compound & space group & system & functional & remark & result \\
\hline
t-ZrO$_{2}$ & - & copper atom occupying a zirconium lattice site & HSE06 & further charges may be stable & photoluminescence linewidth at room temperature for recombination of a valence-band hole with the defect in charge state -3 0.69 eV \\
PdSe$_{2}$ & P2$_{1}$/c, No. 14 & bromine atom occupying a selenium lattice site & r2SCAN+rVV10 with HSE06 band edges & further charges may be stable & photoluminescence linewidth at room temperature for recombination of a valence-band hole with the defect in charge state -1 0.19 eV \\